Computed values

Within PBEsol, the band of the antisymmetric Si-O stretch of O bonded to two Si (one mode per cell) at the reacting site before the step O-H* + O-SiCl3* → (O)2SiCl2* + HCl (earlier: SiCl4 binds at O-H and loses Cl as HCl) on amorphous SiO2 slab bearing 4.1 OH per square nanometer of surface (1.5 nm² cell) (remark: not checked against measurements; one small patch, and a learned potential made the glass) is found to have an infrared intensity (per cell, field normal to the surface) of 110 km/mol.
The band of the antisymmetric Ge-H stretch of GeH3 bonded to Ge (2 modes per cell) at the reacting site after the step GeH4(g) → GeH3* + H* (at the two atoms of one dimer (bare Ge and bare Ge)) on (2×1) Si(001) with H termination everywhere else (2.4 nm² cell) was studied in r2SCAN+rVV10 (remark: not checked against measurements; this method's intensities are noisy on Si and Ge, and weak ones by twofold or more; the product may have lower forms), where its infrared intensity (per cell, field normal to the surface) equals 29 km/mol.